With DFT-LDA, we obtain for intermetallic NiCuSn$_6$ (No. 148) (remark: doubtful: it includes the strain energy of another functional's geometry) a formation energy from the elements of 0.0 eV atom⁻¹. Calculations on a (110) slab of intermetallic PtNi$_2$CuAl$_4$ (No. 99) (4.1-Å-thick slab) with SG4 yield an electron work function of 4.7 eV. With HSE, we obtain for S incorporated on the P sublattice (SP) in Ga$_4$NP$_2$As (No. 115) (site fraction 1/8) (remark: doubtful: it includes the strain energy of another functional's geometry) a substitutional energy of 0.4 eV. Calculations on a thin film exposing the (11$\bar{2}$0) face of MgZn$_2$P$_2$ (magnesium zinc phosphide) (approximately 8 Å thick, indexed in the unit cell of the ordered structure) with optB88-vdW yield an EA of 3.7 eV.